Computed values

formula; space group; lab value; functional; result
LaYCCl2; P3m1; -; HSE06+D3; "calculated minimum direct band gap 1.44 eV; D_calc 4.51 g/cm³"
CsRbPdC₂; P3m1, No. 156; -; HSE06; calculated minimum direct band gap 2.52 eV
CaAgCl3; R3c; -; HSE06; calculated minimum direct band gap 4.28 eV
NaLiBr₂; Pmc2₁, No. 26; -; r²SCAN; calculated minimum direct band gap 5.05 eV
K₂BaSiTe₄; I4̄2m, No. 121; -; HSE06; calculated minimum direct band gap 1.81 eV
Hg2SnF4; I4/m; -; HSE06; calculated minimum direct band gap 2.12 eV
TiFeOsSi; P4/nmm, No. 129; -; HSE06; calculated minimum direct band gap 0.96 eV
indium selenoiodide; R3m, No. 160; InSeI (tetragonal, I41/a): density = 4.69 g/cm³ (experimental density, not X-ray); HSE06+D3; "calculated minimum direct band gap 1.14 eV; D_calc 5.39 g/cm³; decomposition energy (negative if stable) 23 meV/atom"